{"compound": "LiCdPTe4", "space_group": "I-4, tetragonal", "system": "-2.4% uniaxial deformation along [110], cell otherwise fixed", "method": "DFT-LDA", "ΔE vs. the undeformed cell [meV atom⁻¹]": 1.669, "longitudinal stress in uniaxial tension (+) or compression (−) [GPa]": -0.699}
{"compound": "A15 V3Pt", "space_group": "Pm-3n", "system": "-1.5% uniaxial strain along [110]", "method": "CHGNet 0.3.0 (machine-learned potential)", "ΔE vs. the undeformed cell [meV atom⁻¹]": 0.080, "longitudinal stress in uniaxial tension (+) or compression (−) [GPa]": -0.124}
{"compound": "Li2TaNbO6", "space_group": "Amm2", "system": "+1% biaxial strain in the (001) plane", "method": "PET-OMat-S (machine-learned potential)", "ΔE vs. the undeformed cell [meV atom⁻¹]": 1.266, "mean in-plane stress (negative in compression) [GPa]": 1.440}
{"compound": "rocksaline MgMoN2", "system": "+1.6% uniaxial deformation along [11-20]", "method": "r2SCAN meta-GGA", "ΔE vs. the undeformed cell [meV atom⁻¹]": 3.760, "longitudinal stress in uniaxial tension (+) or compression (−) [GPa]": 7.932}
{"compound": "SrW2O6", "space_group": "C2/m, monoclinic", "system": "-1% (001) biaxial strain", "method": "BLYP", "ΔE vs. the undeformed cell [meV atom⁻¹]": 2.410, "mean in-plane stress (negative in compression) [GPa]": -2.589}
{"compound": "rock-salt yttrium nitride", "system": "strained +1.2% in shear between [001] and [110]", "method": "r²SCAN+rVV10", "ΔE vs. the undeformed cell [meV atom⁻¹]": 0.862, "shear stress σs [GPa]": 1.579}
{"compound": "trigonal selenium", "space_group": "P3121, trigonal", "system": "+3% uniaxial deformation along [0001], cell otherwise fixed", "method": "DFT-LDA", "remark": "doubtful: it relaxed to a cell whose proportions differ from the given one's by over 8%", "ΔE vs. the undeformed cell [meV atom⁻¹]": 7.144, "longitudinal stress in uniaxial tension (+) or compression (−) [GPa]": 3.385}
{"compound": "MgZn3S2Se2", "space_group": "R3m, rhombohedral", "system": "-0.5% uniaxial deformation along [0001]", "method": "DFT (PBEsol)", "ΔE vs. the undeformed cell [meV atom⁻¹]": 0.170, "longitudinal stress in uniaxial tension (+) or compression (−) [GPa]": -0.504}